When Pd-site Ni (Ni_Pd) in a sheet of FePd2O6 (1 out of 8) is calculated with PBEsol, the work function is 6.86 eV.

When LiRhS2(10-10) surface (P-3m1, #164) (d_slab = 9.3 Å) is calculated with LDA, the work function is 5.51 eV.

We ran LDA on the (110) surface of Zr3Se (I-4) (7.8 Å film) and found that its work function is 3.63 eV.

We ran optPBE-vdW on Nb2AuC(11-20) surface (R3m, #160) (d_slab = 9.4 Å) and found that its work function is 3.73 eV.

When the (100) surface of Ca4Zn3In (I4/mmm) (5.2 Å film) is calculated with r2SCAN+D3(BJ)-ATM, the work function is 2.96 eV.

When the (11-20) surface of Mg7Pd2Ag (P3m1) (6.9 Å film) is calculated with HSE06 (remark: doubtful: the cell's symmetry or starting geometry may have kept it from a lower structure), the work function is 3.80 eV.

We ran BEEF-vdW on the (11-20) surface of Sc4GaGeC2 (P-6m2) (4.9 Å film) and found that its work function is 3.42 eV.

We ran HSE06 on Ta6V7(10-11) surface (R-3m, #166) (d_slab = 12.8 Å) and found that its work function is 4.03 eV.

We ran MGGAC on TiMo4(0001) surface (R-3m, #166) (d_slab = 13.6 Å) and found that its work function is 4.00 eV.

We ran PBEsol on the (10-10) surface of Li3SmBi2 (P-3m1) (8.1 Å film) and found that its work function is 3.89 eV.

When the (100) surface of SrPtAgGa2 (P4/nmm) (4.4 Å film) is calculated with r2SCAN+SOC, the work function is 3.31 eV.

We ran HSE06 on FePd8(100) surface (I4/mmm, #139) (d_slab = 8.2 Å) and found that its work function is 4.50 eV.

We ran HSE12 on Y4ScCu5(110) surface (P4/mmm, #123) (d_slab = 4.8 Å) and found that its work function is 3.32 eV.

We ran WC on Mg4La2AuAg(110) surface (Amm2, #38) (d_slab = 6.0 Å) and found that its work function is 2.95 eV.

We ran vdW-DF-cx on a (0001)-cut slab of Mg3La (approx. thickness 8 Å, Ca instead of the outermost La) and found that its work function is 2.60 eV.

When a (100)-cut slab of Sc2Pt2Ga (around 8 Å in thickness, indices relative to the ordered structure's axes, outermost Ga exchanged for In) is calculated with optB88-vdW, the work function is 4.59 eV.

When a (001)-cut slab of CaPtH4 (around 10 Å in thickness, indices relative to the ordered structure's axes, outermost H exchanged for Br) is calculated with PBEsol, the work function is 3.49 eV.

When LaIrSn(10-10) surface (P-62m, #189) (d_slab = 6.4 Å) is calculated with r2SCAN+SOC, the work function is 2.46 eV.

When AuZnGe(110) surface (F-43m, #216) (d_slab = 10.7 Å) is calculated with r2SCAN+SOC, the work function is 4.73 eV.

We ran PBEsol on TaV2Co5(100) surface (I4/mmm, #139) (d_slab = 3.6 Å) and found that its work function is 4.48 eV.

When a (010) film of RuSnSe (about 9 Å thick (on the ordered crystal's own axes)) is calculated with PBEsol, the work function is 4.50 eV.

When CaIrGa3(100) surface (I4mm, #107) (d_slab = 6.3 Å) is calculated with optB88-vdW (remark: doubtful: the cell's symmetry or starting geometry may have kept it from a lower structure), the work function is 4.13 eV.

When TbAgTe2(100) surface (P-421m, #113) (d_slab = 6.9 Å) is calculated with PBEsol (remark: not the ground state; doubtful: the cell isn't fully relaxed), the work function is 5.15 eV.

We ran LDA on Sc2TiMnSi2(001) surface (P-4m2, #115) (d_slab = 21.1 Å) and found that its work function is 3.12 eV.